hydroxylated monoclinic ZrO2 (-111) facet with 4.5 μ-OH groups per nm², surface Zr atom (bonded to 6 O, and to N of the adsorbate; 1.5 Å below the adsorbate-free surface's top heavy atom) beside intact adsorbed SiH2(NEt2)2, coverage 0.75 per nm² | r²SCAN ΔSCF on r²SCAN+rVV10 geometries (remark: its lab check passed, but had no case like this; a bond of the surface opens; less sure for a transition metal in a compound) | ΔBE(Zr 3d5/2) vs. the substrate peak: -0.20 eV | initial-state Zr 3d5/2 chemical shift referenced to the substrate signal: -0.21 eV | final-state relaxation term in BE(Zr 3d5/2) − BE(substrate Zr 3d5/2): 0.01 eV